Simulation summary

Compound, Space group, Theory, Bulk modulus B [GPa]
ordered PbGe0.5Si2.5, No. 8, PET-OMat-S (machine-learned potential), 58
TaMoC2, No. 12, PET-MAD-S 1.6 (machine-learned potential), 270
CoNiSn2, P-3m1, MACE-MPA-0 (machine-learned potential), 113
Pd3In5Al, No. 156, MACE-MPA-0 (machine-learned potential), 72